At the GGA-PBEsol level, Y2PtAu (P4/mmm) (on the lattice of Ca2PtAu) (remark: doubtful) shows a density of states within about 0.2 eV of the Fermi energy of 0.729 states/eV per atom and a mean Fermi speed of 5.215 10⁵ m/s.
At the DFT-LDA level, EuGe2-type BaSi2 (shear strain of +1.8% between the [0001] and [1-100] directions) shows a density of states within about 0.2 eV of the Fermi energy of 0.370 states/eV per atom, a mean Fermi speed of 5.747 10⁵ m/s, a strain energy of 1.364 meV atom⁻¹ and a shear stress τ of 1.014 GPa.
At the DFT-LDA level, AgPt7Ge2 (Cm) (remark: doubtful) shows a density of states within about 0.2 eV of the Fermi energy of 0.507 states/eV per atom.
According to HSE, monoclinic Au3CuAg2 (C2/m, monoclinic) has a density of states within about 0.2 eV of the Fermi energy of 0.210 states/eV per atom.
At the AM05 level, orthorhombic WIrO4 (Cmmm, orthorhombic) shows a density of states within about 0.2 eV of the Fermi energy of 0.282 states/eV per atom.
According to r²SCAN, tetragonal SrAg2GeP (I4mm, tetragonal) has a density of states within about 0.2 eV of the Fermi energy of 0.203 states/eV per atom, a direction-averaged Drude plasma frequency of 4.328 eV, a basal-plane Drude plasma energy ħω_p of 4.526 eV, a free-carrier plasma energy in the c direction of 3.902 eV, a bulk resistivity × MFP, directional mean of 22.84 10⁻¹⁶ Ω m² and a basal-plane ρλ of 21.44 10⁻¹⁶ Ω m².
According to r²SCAN, tetragonal Cd5Al3 (P4/mmm, tetragonal) (with the lattice vectors of Ag5Al3) has a density of states within about 0.2 eV of the Fermi energy of 0.358 states/eV per atom.
At the r²SCAN level, cubic Ca2PtAu (Fm-3m, cubic) shows a density of states within about 0.2 eV of the Fermi energy of 0.461 states/eV per atom, a mean Fermi speed of 7.110 10⁵ m/s, a G_Hill of 28.30 GPa, a Young's modulus E in the Hill approximation of 74.28 GPa, a second-order elastic constant C11 of 99.18 GPa and a second-order elastic constant C12 of 49.49 GPa.